DFT results

1. Bi2Sb2S3Te2Se, atomically thin sheet: GGA-PBEsol mean electron effective mass 0.16 electron masses
2. Mg2HfZrO6 [Fm-3m]: AM05 mean electron effective mass 0.24 electron masses
3. Cs2KLiCl4 [P4mm, no. 99]: PW91 mean electron effective mass 0.51 electron masses
4. MgZnO2 [I41/amd, no. 141]: GGA-PBEsol mean electron effective mass 0.27 electron masses